Simulation summary

compound	space group	case	theory	remark	result
BiMg2RhO6	R3	-	HSE06	-	high-frequency dielectric constant ε∞ 7.54; refractive index (RI) 2.75; birefringence 0.069; sub-gap reflectivity R 0.217; electronic contribution to the polarizability 18.4 Å³ per formula unit
trigonal CaBe2P2	P-3m1	-	r2SCAN	-	high-frequency dielectric constant ε∞ 8.61; vibrational part of the static dielectric constant 5.57; refractive index (RI) 2.93; birefringence 0.090; sub-gap reflectivity R 0.242; electronic contribution to the polarizability 13.7 Å³ per formula unit
rhombohedral V2Mo2O11	R-3m	p-type carriers	r2SCAN+SOC	The undoped crystal's own electrons and holes change the coefficient by 10 μV/K or more up to 10¹⁸ per cm³ at 600 K and up to 10¹⁹ at 900 K, and the second set's often at heavier doping and lower temperature too. Those values, of which some even have their sign reversed, hang on the gap, and on giving electrons and holes the same relaxation time. r2SCAN usually makes a gap too narrow. HSE06 gives these bands a gap of 1.74 eV	Seebeck coefficient α for a doping density of 1e+18/cm³ at 600 K 807 uV/K; Seebeck coefficient α for a doping density of 1e+19/cm³ at 600 K 624 uV/K; Seebeck coefficient α for a doping density of 1e+20/cm³ at 600 K 426 uV/K; Seebeck coefficient α for a doping density of 1e+21/cm³ at 600 K 232 uV/K
trigonal AgCuF6	P312	-	r2SCAN	-	ΔEf -1.40 eV/atom